Computed values

crystal, symmetry, system, functional, remark, result
Cs2NaGdH6, Fm-3m, -, r2SCAN, the magnetic order is undecided, maximum local magnetic moment 6.84 Bohr magnetons; μ_0M_s 0.00 T; ferromagnetic stabilization energy relative to the lowest competing magnetic order -0.3 meV per magnetic atom
Ca7Cd4Sb4Te5, "P-3m1, No. 164", -, G₀W₀@r2SCAN (with r2SCAN's spin-orbit coupling added), -, computed smallest direct gap from G0W0 with spin-orbit coupling 1.18 eV
Os4GeSi3, "R3, No. 146", -, r2SCAN, -, shear modulus 84 GPa; tensile modulus 223 GPa
BaCuInS3(010) surface, "Pmn2_1, No. 31", -, r2SCAN+rVV10, -, surface energy σ 0.4 J m⁻²
Cu15B16HSe31S, "P1, No. 1", -, r2SCANh, -, computed VBM–CBM gap 2.3 eV
ZnSn3O7, P-1, -, HSE06, -, E_form -1.6 eV atom⁻¹
NiPd3Si4(10-2) surface, "P2_1/m, No. 11", no spin, r2SCAN, -, surface energy σ 1.5 J m⁻²
Ag16Cd7TcSi8Te8Se24, "Cm, No. 8", -, r2SCAN, -, K0 47 GPa
CaCoSi2(101) surface, "P2_1/m, No. 11", no spin, r2SCAN, -, surface energy σ 1.2 J m⁻²
Li2BaMgTe3(201) surface, "C2/m, No. 12", -, r2SCAN, -, surface energy σ 0.3 J m⁻²
Cu6GeSi2S9, "Cc, No. 9", -, r2SCAN, -, E_form -0.5 eV atom⁻¹
Hg3(BF4)2F4, P-3c1, -, HSE06+D3, -, magnetization M 0.0 Bohr magnetons per atom
Ca4AuSb2, I-42d, -, r2SCAN, -, E_form -1.0 eV atom⁻¹
Ti11Mo5N15, "P4mm, No. 99", -, r2SCAN, -, mass per unit volume 6.61 g/cm^3; signed distance to the hull of all other phases (positive above) 49 meV/atom; cohesive energy of the solid 6.36 eV atom⁻¹; DOS(EF) 0.34 per eV per atom
CaHf3N4, "R-3m, No. 166", -, r2SCAN, -, "surface energy for the energetically favored orientation and termination 1.42 J m⁻²; Φ (lowest-energy face, lowest-energy termination) 1.78 eV"
Cd4O(PO4)2, "P2_1/c, No. 14", -, r2SCAN, -, volume 13 Å³ per atom
Nb4O5, "P4_2/nmc, No. 137", -, r2SCAN, -, magnetization M 0.0 Bohr magnetons per atom
RhTe(100) surface, "P2_1/c, No. 14", slab: large, RPBE, -, RPBE-calculated hydrogen adsorption energy ΔE_H* 0.09 eV; CH3 adsorption energy (RPBE) 1.46 eV; energy of adsorption of H minus that of CH3 using the Hammer–Hansen–Nørskov revised PBE (RPBE) functional -1.38 eV
Hg3Ti6N4, P63/mmc, -, PBEsol, -, magnetization M 0.0 Bohr magnetons per atom
Ho2ReB6, Pbam, -, r2SCAN, -, volume 11 Å³ per atom
HfZrN2, R-3m, -, r2SCAN, -, K0 270 GPa
Hg2Zn2TeSe3, C2, -, r2SCAN+rVV10, -, E_form -0.5 eV atom⁻¹
InVO4(001) surface, "P-1, No. 2", -, r2SCAN+rVV10, -, surface energy σ 0.8 J m⁻²
CuMnVO4, "Cmcm, No. 63", -, r2SCAN, -, mass per unit volume 4.86 g/cm^3; signed distance to the hull of all other phases (positive above) 33 meV/atom; cohesive energy of the solid 5.29 eV atom⁻¹